## CaNi2Al4 in Pnma, No. 62
r2SCAN meta-GGA results
principal EFG component Vzz at the Ca site: 1.90 ×10²¹ V/m²
Ca quadrupolar asymmetry parameter ηQ: 0.62
magnitude of CQ(Ca): 1.87 MHz
highest Ca NQR frequency: 0.385 MHz

## Na3Sc2MoO6 in C2/m, No. 12
r2SCAN+U results
principal EFG component Vzz at the Sc site: 2.08 ×10²¹ V/m²
Sc quadrupolar asymmetry parameter ηQ: 0.01
magnitude of CQ(Sc): 11.1 MHz
highest Sc NQR frequency: 2.37 MHz
principal EFG component Vzz at the Mo site: 1.91 ×10²¹ V/m²
Mo quadrupolar asymmetry parameter ηQ: 0.03

## Pt7Ge in Fm-3m
r2SCAN meta-GGA results
principal EFG component Vzz at the Ge site: 0.00 ×10²¹ V/m²

## Yb-124 (Ba2YbCu4O8)
r2SCAN meta-GGA results
principal EFG component Vzz at the Ba site: 10.7 ×10²¹ V/m²
Ba quadrupolar asymmetry parameter ηQ: 0.58
magnitude of CQ(Ba): 61.0 MHz
highest Ba NQR frequency: 32.2 MHz

## K2PuCl6 in C2/m, No. 12
r2SCAN+U results
principal EFG component Vzz at the K site: -0.83 ×10²¹ V/m²
K quadrupolar asymmetry parameter ηQ: 0.32
magnitude of CQ(K): 1.22 MHz
highest K NQR frequency: 0.619 MHz

## ZrRhSi3 in Cmmm
r2SCAN meta-GGA results
principal EFG component Vzz at the Zr site: 2.42 ×10²¹ V/m²
Zr quadrupolar asymmetry parameter ηQ: 0.86
magnitude of CQ(Zr): 10.3 MHz
highest Zr NQR frequency: 2.79 MHz
principal EFG component Vzz at the Rh site: -3.69 ×10²¹ V/m²
Rh quadrupolar asymmetry parameter ηQ: 0.05

## Rb2VF5 in P4/mmm, No. 123
r2SCAN+U results
principal EFG component Vzz at the Rb site: 3.53 ×10²¹ V/m²
Rb quadrupolar asymmetry parameter ηQ: 0.11
magnitude of CQ(Rb): 11.4 MHz
highest Rb NQR frequency: 5.71 MHz
principal EFG component Vzz at the V site: -6.50 ×10²¹ V/m²
V quadrupolar asymmetry parameter ηQ: 0.00

## C14H16CdN2O6S in C2/c
r2SCAN+rVV10 results
principal EFG component Vzz at the S site: -0.80 ×10²¹ V/m²
S quadrupolar asymmetry parameter ηQ: 0.69
magnitude of CQ(S): 1.33 MHz
highest S NQR frequency: 0.719 MHz

## Ba3Y2O6 in I4/mmm, No. 139
r2SCAN meta-GGA results
principal EFG component Vzz at the Y site: 15.4 ×10²¹ V/m²
Y quadrupolar asymmetry parameter ηQ: 0.00

## Ce2NiB10 in Pbam
r2SCAN meta-GGA results
principal EFG component Vzz at the Ni site: 3.83 ×10²¹ V/m²
Ni quadrupolar asymmetry parameter ηQ: 0.95
magnitude of CQ(Ni): 15.0 MHz
highest Ni NQR frequency: 8.56 MHz

## BaRhPdBi2 in P21/m, No. 11
r2SCAN+rVV10 results
principal EFG component Vzz at the Pd site: 3.99 ×10²¹ V/m²
Pd quadrupolar asymmetry parameter ηQ: 0.55
magnitude of CQ(Pd): 63.7 MHz
highest Pd NQR frequency: 18.1 MHz

## NbRu4Ga3 in Pmmm, No. 47
r2SCAN meta-GGA results
principal EFG component Vzz at the Nb site: 3.56 ×10²¹ V/m²
Nb quadrupolar asymmetry parameter ηQ: 0.23
magnitude of CQ(Nb): 27.5 MHz
highest Nb NQR frequency: 4.57 MHz